## bond-breaking attack by two HF on the Si–C bond of the low-k SiOCH model cluster Si(OSiH3)2(OH)–CH3 in water, 3 further explicit waters, etchant at 1 mol/L, its parts already together, associative path
r²SCAN-D4/SMD//B3LYP-D4 results
remark: this method missed its lab check; the change with temperature is unreliable
decadic logarithm of the Eyring–Polanyi rate per bond in s⁻¹ at 80 °C with the pre-formed etchant complex at 1 mol dm⁻³: -12.0

## surface reaction Ir(hfac)(CO)2* -> Ir(CF3C(O)CC(CF3)O)(CO)2* + H* over the (211) facet of Ir precovered with 4.4 Al per nm², 1.82 nm² cell, hfac: hexafluoroacetylacetonate
RPBE//rev-vdW-DF2 results
remark: the barrier may be too high, as the path starts above the reactants' lowest state
TS energy vs. gas-phase reactant: -0.88 eV

## step MoF5* + SiCl3* → MoF4* + SiCl3F* on the Mo/Si-terminated (110) facet of tetragonal MoSi2
harmonic transition-state theory on rev-vdW-DF2 results
remark: this method missed its lab check on barriers
log10(kf/s⁻¹) at 200 °C, per site at unit coverages: 4.6
log10(kf/s⁻¹) at 300 °C, per site at unit coverages: 6.2
log10(kf/s⁻¹) at 400 °C, per site at unit coverages: 7.2
common logarithm of the rate constant of the back reaction in s⁻¹ per site, at 300 °C and unit coverages: -2.8

## ordered GeSe0.75S0.25 (space group P-1, triclinic), Si_{Se} center, an ordered alloy, on the 2i site with 3 Ge neighbours at a mean 2.57 Å
r²SCAN+rVV10 with HSE06 band edges results
remark: a charge may not be stable
(+4/+2) level relative to the valence band maximum: 0.05 eV
(+4/+2) level's depth below the conduction band minimum: 1.41 eV
(+2/0) level relative to the valence band maximum: 0.22 eV
(+2/0) level's depth below the conduction band minimum: 1.24 eV

## Ru(PhEt)(chd) adsorbed on Ru(10-15) precovered with 5.9 NH per nm², 1.69 nm² cell, PhEt: ethylbenzene, chd: 1,3-cyclohexadiene
rev-vdW-DF2 results
remark: this method missed its lab check on clean surfaces; a bond is so stretched that an adsorbate may be little more than its pieces; the layer rearranges into a higher form than its reference, and a lower one may exist; an adsorbate's ring lies on the surface, and has nearly left its metal; it may split as it lands; the search may have missed a lower arrangement of the layer
adsorption energy E_ads (negative = bound): -2.92 eV

## HfO2 (space group Pca21), C on O's site next to C on O's site, charge +4, at a 4-fold site of O, C1 symmetry, local vibrational mode: the highest of 4, shared by the defect's C and C
r²SCAN results
KE(C)/KE(mode) for one of the defect's two C atoms: 0.56
mode kinetic energy fraction on the second of the defect's two C atoms: 0.42

## H-transfer step from adsorbed SiHCl to the Rh(100) surface, SiHCl* → SiCl* + H*
harmonic transition-state theory on optB88-vdW//rev-vdW-DF2 results
remark: the same calculation in rev-vdW-DF2 missed its lab check on barriers; the saddle is mainly another motion than the bond's breaking
lg(k_fwd/s⁻¹) at 200 °C: 9.9
lg(k_fwd/s⁻¹) at 300 °C: 10.4
lg(k_fwd/s⁻¹) at 400 °C: 10.7
common logarithm of the rate constant of the back reaction in s⁻¹ per site, at 300 °C and unit coverages: -0.2

## YAl3N4 (space group Cm), interstitial Mn, an ordered alloy
HSE06 results
remark: this charge state isn't settled
dNN(Mn–N) at q = +4: 1.86 Å
dNN(Mn–N) at q = +3: 1.90 Å
dNN(Mn–N) at q = +2: 1.99 Å
dNN(Mn–N) at q = +1: 1.86 Å
dNN(Mn–N) at q = 0: 1.90 Å
dNN(Mn–N) at q = -2: 2.21 Å